6.25 cat% Al-doped t-HfO2 (P42/nmc) with charge-compensating vacancies on 1.56% of the oxygen sites and dopants filling, one after another, neighboring cation layers normal to the polar-phase b axis, supercell of Hf30Al2O63, σij = 0 for all components / r²SCAN+rVV10 / mean atomic charge of Al from Bader analysis: 2.57 e / mean atomic charge of Hf from Bader analysis: 2.74 e / mean atomic charge of O from Bader analysis: -1.38 e
gas-phase reaction Zr(CF3)(OMe)3 → Zr(CF3)(OMe)2 + OMe / PBE0-D3(BJ) (remark: not checked against measurements; a species has a lower, rearranged form) / bond dissociation enthalpy, ΔH_298: 461.1 kJ/mol / ΔrS(298 K, 1 bar): 173 J/(mol K)
Se on W's site in free-standing monolayer WSe2 (2H) under 2% biaxial compression / hybrid DFT (HSE06) (remark: may be a broken-symmetry spin state; such sites, shapes and spins missed their lab check) / spin magnetic moment per supercell, charge state 0: 0.0 μB
the reaction CCH2CHC* + O* → CCHCHC* + OH* on Rh(211) / optB88-vdW//rev-vdW-DF2 (remark: not checked against measurements) / reaction energy at infinite separation of the adsorbed species: -0.39 eV
Si2Cl6/W(110), clean surface, 0.88 intact molecules per nm² / vdW-DF2 (remark: the same calculation in r2SCAN+rVV10 missed its lab check; at best metastable, as a reacted form is lower in r2SCAN+rVV10) / ΔE_ads (negative means binding): -0.47 eV
loss of one H atom from adsorbed CH3C(C)(CH3)NH2 to the Co(0001) surface, leaving CH3C(C)(CH2)NH2* and H* / optB88-vdW//rev-vdW-DF2 (remark: the same calculation in rev-vdW-DF2 missed its lab check; the barrier may be too low, as DFT didn't follow the whole path) / activation energy from the adsorbed reactant: 1.29 eV
BiCl5(H2O)²⁻ (aq), octahedral, S = 0 / ωB97M-V/SMD//B3LYP-D4 with no outer waters / lowest Bi–Cl WBI: 0.42 / max. WBI(Bi–Cl): 0.56 / Wiberg bond index for Bi–O(aqua): 0.14
solid Ta2(OiPr)8(OMe)2, P-1 phase, molecular solid, 1 formula unit in each primitive cell / PBE0-D4//rev-vdW-DF2 (remark: the same calculation in rev-vdW-DF2 missed its lab check on differences between like compounds; melting and decomposition are ignored; this method overstates metal-organics' vapor pressures, on average over tenfold; a very soft mode may overstate the entropy and pressure) / log₁₀[p_vap(25 °C)/Pa]: -1.5 / log₁₀[p_vap(100 °C)/Pa]: 2.9 / log₁₀[p_vap(150 °C)/Pa]: 4.9 / log₁₀[p_vap(200 °C)/Pa]: 6.5 / subl. temp. (VP = 1 mmHg): 358 K
3C-silicon carbide, oxygen-on-carbon substitution, q = +1, 1 unpaired spin, defect density 1e20 cm⁻³, without phonon-carrier scattering / HSE06 (partly with r²SCAN force constants) + T-matrix and Boltzmann transport (remark: the same calculation in r2SCAN missed its lab check on dopants that give free carriers; the defect's scattering is probably a little low; leaves out scattering by the defect's spin or reorientation) / phonon thermal conductivity at room temperature with defect-induced force-constant changes but no mass difference: 263 W/m·K
delta′-Al3Li [Pm-3m, no. 221], (001) surface orientation, [100] transport direction, no grain boundaries, purely diffuse surface scattering / r²SCAN + a Boltzmann size-effect model (remark: not checked against measurements; its bulk resistivity comes from a calculation that missed its lab check) / electrical resistivity as a 5 nm thin film at 295 K: 11.1 uOhm cm / electrical resistivity as a 10 nm thin film at 295 K: 8.14 uOhm cm / electrical resistivity as a 20 nm thin film at 295 K: 6.42 uOhm cm
surface-bound SiBr3Cl on silicon-terminated TaSi2(10-12) / detailed balance with unit sticking on r²SCAN+rVV10//rev-vdW-DF2 (remark: the same calculation in rev-vdW-DF2 missed its lab check on binding energies) / log10 k_des (s⁻¹) at 200 °C: 12.1 / log10 k_des (s⁻¹) at 300 °C: 12.9 / log10 k_des (s⁻¹) at 400 °C: 13.4
the gas-phase dissociation OtBu⁻ → tBu + O⁻, parent molecule: tert-butoxyl radical / ωB97M-V//ωB97X-D3(BJ) (remark: not checked against measurements) / ΔE of dissociation at 0 K: 4.28 eV
Si4O5N2 on Si(001), Si dangling bond (backed by three Si, a centre of the Pb family) near the interface, 0.9 Å into the Si from interface 1, total charge +1, reaction: among the atoms of Si-H + H in a bond of the channel, a step that breaks Si-H and Si-H and forms Si-Si and H-H / HSE06 + transition-state theory with a kT/h prefactor (remark: one path at one site in one model; a more direct path may be much lower; the H2 is bound to the site; this method missed its lab check) / log10(kf/s⁻¹) with zero-point energy correction at 125 °C: 0.6 / log10(kf/s⁻¹) with zero-point energy correction at 400 °C: 5.9
amorphous In-Ga-Zn oxide (In:Ga:Zn = 3:2:1), O atom (bonded to 1 In and 2 Ga; 2.63 Å from the defect) at interstitial H (charge -1; as H on metal; nearest metals Ga at 1.6 Å, In at 2.5 Å, In at 2.7 Å, Ga at 3.2 Å and Ga at 3.3 Å) / DFT (r2SCAN) (remark: such values missed their lab check; a learned potential made the glass; usually not the lowest form at this charge; includes a lasting rearrangement of the glass) / ¹⁷O C_Q: 4.77 MHz / EFG tensor asymmetry: 0.46
RhAl (rhodium aluminide) [Pm-3m, no. 221], V_Al–C complex, C adjacent to 1 Al and 4 Rh / DFT (r2SCAN) / q_Bader(C): -0.98 e / C Bader volume: 10.1 Å3
HCO(a) → CO(a) + H(a) step on the C49-TiSi2(021) slab terminated by Si (bulk cell with a < c < b) / optB88-vdW//rev-vdW-DF2 (remark: the same calculation in rev-vdW-DF2 missed its lab check) / activation energy from the adsorbed reactant: 0.96 eV
zincblende aluminum arsenide [F-43m, no. 216], hydrogen interstitial, charge -1, C2v symmetry, local vibrational mode: the 3rd highest of 4, a bend or wag of H across its bonds to Al and Al / HSE06 at r²SCAN's lattice (remark: the cell may be too small) / vibrational wavenumber in the harmonic approximation using a cell with 64 sites and a single k point: 818 cm-1
beta-Ga2O3 [C2/m], N on O's site, on the O site with 3 Ga neighbours at a mean 1.91 Å, net spin 1 μB at charge +2 and 0 μB at charge +1, in a metastable form at charge +1 / DD-r²SCAN / (2+/1+) charge transition level above the VBM: 2.93 eV / (2+/1+) charge transition level below the CBM: 2.61 eV
adsorbed H2O on Si(111):OH with every surface Si site bearing one OH, 0.87 intact molecules per nm² / RPA@PBEsol//r²SCAN+rVV10 (remark: not checked against measurements; an idealized termination) / ΔE_ads (negative means binding): -0.64 eV
thermally activated atomic layer deposition of CoSi2 on the Si termination of CoSi2(111) by alternating exposure to Co[MeC(NiPr)2]2 and then Si3H8, doses: 10 Pa for 2 s then 100 Pa for 10 s, with 5 s purges, iPr-amd: N,N'-diisopropylacetamidinate / a mean-field microkinetic model on RPBE//rev-vdW-DF2 (worse than guessing on published processes) (remark: this model missed its lab check; growth from the precursor alone may be false; the precursor already loosens a ligand as it lands; the model has no sink for the precursor's carbon, so any that stays limits growth; the precursor may be bound too weakly, as this method favours another spin; saturation is unsure, as dense layers rebuild the surface; no growth of CoSi2; that may be false, as this functional puts deposition too far uphill; not yet steady) / net growth per cycle of cobalt at a deposition temperature of 400 °C: 0.00 atoms/nm² / net growth per cycle of silicon at a deposition temperature of 400 °C: 0.028 atoms/nm²
SrNi2Ge [P63/mmc], r2SCAN structure / DFT-PBEsol / Sharvin conductance per unit area through the (0001) plane: 0.216 ×10¹⁵ S/m² / Sharvin conductance per unit area through the (10-10) plane: 0.885 ×10¹⁵ S/m² / Sharvin conductance per unit area through the (11-20) plane: 0.867 ×10¹⁵ S/m² / Sharvin conductance per unit area through the (10-11) plane: 0.841 ×10¹⁵ S/m²
adlayer of ScCp on Al/Sc-terminated Al3Sc(111), surface cell area 2.03 nm² / rev-vdW-DF2 / WF at 0.5 per nm²: 4.05 eV / average Bader charge per adsorbate at a coverage of 0.5 nm⁻²: 0.78 e / WF at 1.0 per nm²: 3.81 eV / average Bader charge per adsorbate at a coverage of 1.0 nm⁻²: 0.68 e / WF at 1.5 per nm²: 3.77 eV / average Bader charge per adsorbate at a coverage of 1.5 nm⁻²: 0.69 e
a-Al2O3 with a surface OH coverage of 7.2 per nm², tricarbonyl(trimethylenemethane)ruthenium adsorbed on a full inhibitor layer of ethanol (bound by EtOH + OH* → C2H5O* + H2O; 5.4 per nm²), lateral cell area 1.11 nm², under 10 Pa of gas / transition-state theory on HSE06-D3(BJ)//r²SCAN+rVV10 (remark: not checked against measurements; one patch of a glass that a learned potential made; the slab has a lower form; with estimated vibrations) / log10 of the equilibrium fractional coverage by the intact molecule at 250 °C, ignoring reactions: -9.2
gaseous IrMeF2, name: difluoro(methyl)iridium / B2GP-PLYP-D3(BJ)//ωB97X-D3(BJ) (remark: the singlet is spin-contaminated, so the true gap is probably about twice this) / singlet energy relative to the triplet (without ZPE): 0.39 eV
aqueous [Cr(C4H4O6)(H2O)4]⁺, octahedral, quartet, ligand bound by 1 alcohol O and 1 carboxyl O, protonated at alcohol O and carboxyl O; ligand, in any protonation state: L-tartrate / B3LYP-D4/C-PCM with 12 explicit outer waters / mean bond length from Cr to the ligand's alcohol O: 1.918 Å / average Cr–O(carboxyl) bond length: 1.961 Å / mean bond length ⟨Cr–Ow⟩: 2.022 Å / no. of H-bonds donated to outer H₂O: 7 / number of HOH···solute hydrogen bonds from the outer waters: 4
amorphous Si2N2O with NH2, OH and NH surface densities of 1.7, 3.4 and 3.4 nm⁻², respectively, etch step (*NH)(*O)SiF2 + HF(g) → (*O)SiF3···*NH2 (HF adding across the Si-N back bond; once the site has reacted with 1 HF), at the Si initially coordinated to two F (1.58, 1.60 Å), one O (1.62 Å) and one N (1.68 Å), 1.18 nm² surface cell / HSE06-D3(BJ)//r²SCAN+rVV10 (remark: its edge-sharing tetrahedra may be unusually reactive; one patch of a glass that a learned potential made; one site of one small amorphous model; the surface is metastable, as it has a lower form) / calculated E_gap (thin slab, incl. surface states, products adsorbed): 5.26 eV
β-Si3N4 (0001) with surface densities of 6.0 nm⁻² for NH2 and 6.0 nm⁻² for NH, N atom (in AlCl2H5HfN3; bonded to H, Al and Hf; donating an H bond to N) of the adsorbed product of the step Hf-N-H* + AlCl3 → Hf-N-AlCl2* + HCl (earlier: HfCl4 binds at N-H and loses Cl as HCl, then NH3 replaces the grafted group's Cl with NH2, releasing HCl (three times)), surface coverage 0.67 nm⁻² / r²SCAN+rVV10 (remark: the product may have lower forms) / length of the N–H bond: 1.01 Å / length of the N–Al bond: 1.81 Å / length of the N–Hf bond: 2.01 Å / H···acceptor distance of the hydrogen bond donated to N: 2.15 Å / perpendicular height above the outermost heavy atom of the adsorbate-free substrate: 1.3 Å
gas-phase ion-pair formation e⁻ + TeMe(vinyl) → TeMe⁻ + C2H3⁺ + e⁻ / B2GP-PLYP-D3(BJ)//ωB97X-D3(BJ) (remark: not checked against measurements) / thermodynamic threshold energy at 0 K: 9.61 eV
P-substituted Si3Ge (P-4m2 host, 0.694% P occupancy of the Si sites, 2.5×10²⁰ dopants per cm³), ordered alloy, periodic array of neutral dopants, site beside 4 Si, at the undoped r2SCAN lattice, site symmetry -42m, no spin-orbit coupling / TASK on r²SCAN geometries (remark: not checked against measurements; another form is close in energy, and other methods may prefer it; the sampled k-points may miss some valleys) / height of the Fermi level above the conduction band bottom: 0.299 eV
baddeleyite-type hafnia, arsenic-on-oxygen substitution, O site surrounded by 4 Hf atoms averaging 2.20 Å away, m_tot(q = +3) = 0 μB, m_tot(q = +2) = 1 μB, q = +2 not in its ground-state configuration / DFT (r2SCAN) (remark: it has rearranged away from the named sites; one charge is never the lowest (negative U); from an extrapolated curve; such barriers missed their lab check, and real ones can be far lower) / ΔEb for electron capture, q = +3 (classical, from potential energy curves along the configuration coordinate): 0.01 eV / Marcus barrier for conduction-band electron capture by the +3 charge state: 0.00 eV
dissociative attachment (e + Zn(OH) → OH⁻ + Zn, gas phase) / PBE0-D3(BJ)//ωB97X-D3(BJ) (remark: not checked against measurements) / thermodynamic threshold energy at 0 K: 0.19 eV
Ga dangling bond back-bonded to three N atoms near the SiO2/GaN(1-100) interface, distance from interface 2 into the GaN: 0.7 Å / TASK (remark: one site in one model; one charge is only metastable; the same calculation in HSE06 failed its lab check on Si and SiC) / 0/-1 CTL relative to the GaN VBM: 3.62 eV